{"compound": "orthorhombic Hg3MgS2Se2", "space_group": "Fmm2", "method": "PBEsol+D3(BJ)", "remark": "doubtful: it includes the strain energy of another functional's geometry", "E_form [eV per atom]": -0.48}
{"compound": "monoclinic HfIn2MgN4", "space_group": "P2/m", "method": "PET-MAD-S 1.6 (machine-learned potential)", "E_form [eV per atom]": -0.78}
{"compound": "tetragonal InFeZr2", "space_group": "P4/mmm", "method": "hybrid DFT (HSE06)", "remark": "doubtful: it includes the strain energy of another functional's geometry", "E_form [eV per atom]": -0.15}
{"compound": "Sc2In2SbTe3", "space_group": "Imm2", "method": "DFT (r2SCAN)", "remark": "doubtful: it includes the strain energy of another functional's geometry", "E_form [eV per atom]": -0.80}
{"compound": "tetragonal Mg4KPAs2", "space_group": "P4/mmm", "method": "MACE-MPA-0 (machine-learned potential)", "E_form [eV per atom]": -0.62}
{"compound": "monoclinic PbAg2BaSSe3", "space_group": "Cm", "method": "DFT (PBEsol)", "E_form [eV per atom]": -0.60}
{"compound": "tetragonal Ga3Rh2Fe", "space_group": "P4/mmm", "method": "DFT (LDA)", "E_form [eV per atom]": -0.56}
{"compound": "cubic CaAs", "space_group": "F-43m", "method": "MS-PBEl", "E_form [eV per atom]": -0.24}